{"compound": "ferroelectric Pca2_1 Hf0.5Zr0.5O2(001) film sandwiched between W(110) electrodes under short-circuit conditions", "system": "8 cation planes, ordered alloy, bcc W strained to the film, abrupt single-domain model, polarization relative to cubic fluorite, pointing from bottom to top, one extra O atom between cation planes 7 and 8 from the bottom, one per 79 Å², neutral cell", "method": "PBEsol on r²SCAN+rVV10 geometries", "remark": "not checked against measurements", "E_f of the added O vs. O2 at 0 K (uncorrected) [eV]": -2.37}
{"compound": "ferroelectric Pca2_1 Hf0.5Zr0.5O2(001) film sandwiched between Mo(110) electrodes under short-circuit conditions", "system": "8 cation planes, ordered alloy, bcc Mo strained to the film, abrupt single-domain model, polarization relative to cubic fluorite, pointing from bottom to top, one extra O atom between cation planes 7 and 8 from the bottom, one per 79 Å², neutral cell", "method": "PBEsol with a finer k-mesh on r²SCAN+rVV10 geometries", "remark": "not checked against measurements; the defect may be spread over several sites", "E_f of the added O vs. O2 at 0 K (uncorrected) [eV]": -3.00}